Simulation summary

According to r2SCAN+rVV10, a neutral interstitial hydrogen atom (Hᵢ) in Mg₂Y₃CrS₈ in R-3m, rhombohedral (cell size N_atoms = 28) has a total magnetic moment per cell of 7 μ_B and a maximum site-projected spin moment of 3.313 μ_B. At the PET-MAD-S 1.6 (machine-learned potential) level, gallium substituting for zinc (Ga_Zn) in Ca₂MgZnBi₄ in C2, monoclinic (sublattice concentration 1/4) shows a substitutional energy of 0.36 eV. According to r2SCAN, iridium substituting for platinum (Ir_Pt) in Ra₂ScPtO₆ in Fm-3m, cubic (sublattice concentration 1/4) (remark: doubtful: the cells may be in different spin or electronic states, so their differences needn't come from the stated change) has a substitutional energy of -2.00 eV. According to PET-MAD-S 1.6 (machine-learned potential), VWGe₄ in C2/m, monoclinic (remark: without LO-TO splitting) has a maximum zone-center phonon frequency (no LO-TO splitting) of 281 cm^-1. At the r2SCAN level, VPd₂Au₂ (110) in I4/mmm, tetragonal (slab thickness = 7.8 Å) shows an electronic DOS in a window of about ±0.2 eV centered on the Fermi energy of 0.658 states/eV per atom. According to TM, nickel substituting for chromium (Ni_Cr) (site 1 of 3) in TlCr₅Se₈ in P-1, triclinic (sublattice concentration 1/10) (remark: doubtful: it includes the strain energy of another functional's geometry) has a substitutional energy of 1.12 eV. At the mBEEF level, the neutral germanium vacancy (V_Ge) in Nb₂Mn₃Ge in R-3m, rhombohedral (supercell size: 24 atoms, reference: pure elements) (remark: doubtful: it includes the strain energy of another functional's geometry) shows an energy of formation of 3.79 eV. According to r2SCAN, Ti₃InS₆ (11-20) in R-3, rhombohedral (slab thickness = 5.8 Å) has a WF of 4.61 eV.